Calculated properties

## GaAlB2N4 (Cm, monoclinic), Cm ordering, 46% unlike pairs
PW91 results
energy relative to the Cm order with 54% unlike pairs: 50.04 meV/atom

## YSc2AlN4 (yttrium scandium aluminum nitride) (Cm, monoclinic), Cm ordering, 46% unlike pairs
rev-vdW-DF2 results
remark: doubtful: it includes the strain energy of another functional's geometry
energy relative to the Cm order with 54% unlike pairs: 24.93 meV/atom